Compound & Space group & Method & Reflectance at 450 nm [%] & Reflectance at 550 nm [%] & Reflectance at 633 nm [%] & Reflectance at 650 nm [%] \\
\hline
Ba5SrMg6 & Immm & DFT (r2SCAN) & 52 & 56 & 50 & 49 \\
Lu$_{3}$Tl$_{5}$ intermetallic & Cmcm & DFT (r2SCAN) & 60 & 63 & 66 & 67 \\
InSn intermetallic & Cmmm & DFT (r2SCAN) & 86 & 86 & 82 & 82 \\
LaNiBi2 & P4/nmm & r2SCAN+rVV10 & 40 & 52 & 48 & 47 \\
Mg$_{5}$In$_{6}$Al intermetallic & Immm & DFT (r2SCAN) & 87 & 86 & 85 & 85 \\
Th3Au2Si4 & C2/m & DFT (r2SCAN) & 45 & 48 & 54 & 55 \\
lanthanum rhodium germanide La$_{3}$Rh$_{2}$Ge$_{3}$ & Cmcm & DFT (r2SCAN) & 47 & 48 & 48 & 48 \\
barium gold gallium germanide BaAu$_{2}$GaGe & P4/nmm & DFT (r2SCAN) & 48 & 57 & 58 & 58 \\